compound  space group  system  theory  remark  E<sub>form</sub> (E<sub>F</sub> at midgap) [eV]  ground-state defect charge for E<sub>F</sub> − E<sub>V</sub> = E<sub>g</sub>/2 [e]
zinc-blende SeZn  -  Br-on-Se substitution, each chemical potential set to the energy per atom of the pure element  r²SCAN with HSE06 band edges  not checked against measurements  0.28  1
rutile F<sub>2</sub>Mg  No. 136  Fe-on-Mg substitution, each chemical potential set to the energy per atom of the pure element  rev-vdW-DF2 with HSE06 band edges  not checked against measurements  5.17  0.00
zinc-blende InP  -  Cl-on-P substitution, each chemical potential set to the energy per atom of the pure element  r²SCAN+rVV10 with HSE06 band edges  not checked against measurements  -0.37  2
Al<sub>7</sub>N<sub>8</sub>Sc  No. 8  Si interstitial defect, ordered alloy, elemental reference states for all atomic chemical potentials  rev-vdW-DF2 with HSE06 band edges  a lower state may be missing; an unsure finite-size correction; not checked against measurements  5.63  2